Computed values

atomic H adsorbed on Si-terminated NiSi2(111) precovered with 13.0 Si per nm², 1.15 nm² cell by rev-vdW-DF2 (remark: this method missed its lab check on clean surfaces) → E<sub>f</sub> [reference species: H<sub>2</sub>(g)] -0.31 eV, change in adsorption energy relative to the clean surface (positive = weaker binding) -0.03 eV
O interstitial defect in the vicinity of the orthorhombic Hf<sub>0.5</sub>Zr<sub>0.5</sub>O<sub>2</sub>(100)/a-SiO<sub>2</sub> interface, 0.4 Å into the orthorhombic Hf0.5Zr0.5O2 from interface 1, bonded to 1 Hf + 2 O at charge +2, bonded to 1 Hf + 1 Si + 1 Zr at charge -2, Fermi level at the VBM of orthorhombic Hf0.5Zr0.5O2, against O2 molecules by hybrid DFT (HSE06) (remark: one site in one model; not checked against measurements) → E<sub>form</sub>(q = +2) -1.56 eV
germanium vacancy (V_Ge) near the interface of SiO<sub>2</sub> with (110)-oriented Si<sub>0.75</sub>Ge<sub>0.25</sub> biaxially strained to match silicon, 2.9 Å into the Si<sub>0.75</sub>Ge<sub>0.25</sub> from interface 1, site bonded to 1 Ge + 3 Si, E<sub>F</sub> at the Si<sub>0.75</sub>Ge<sub>0.25</sub> VBM, vs. Ge by hybrid DFT (HSE06) (remark: one site in one model; not checked against measurements) → E<sub>form</sub>(q = -1) 4.03 eV, E<sub>form</sub>(q = -2) 4.80 eV
O interstitial (O_i) near the interface, m-HfO<sub>2</sub>(001) on a-SiO<sub>2</sub>, 0.1 Å into the monoclinic HfO2 from interface 1, bonded to 1 O at charge +2, bonded to 2 Si at charge -2, Fermi level at the VBM of monoclinic HfO2, against O2 molecules by HISS (remark: one site in one model; includes a wider rearrangement of the stack; its depth differs with its charge; not checked against measurements) → E<sub>form</sub>(q = -1) 3.58 eV